## amorphous InGaZnO4 (a-InGaZnO4), Zn atom (bonded to 4 O; 3.44 Å from the defect) at interstitial H (charge -1; as H on metal; nearest metals In at 1.8 Å, In at 1.9 Å, Ga at 3.1 Å, Ga at 3.2 Å and Zn at 3.4 Å)
LAK on r2SCAN geometries results
remark: such values missed their lab check; a learned potential made the glass; usually not the lowest form at this charge; includes a lasting rearrangement of the glass; the sign means little, as η is near 1
zinc-67 quadrupolar coupling C_Q: 25.8 MHz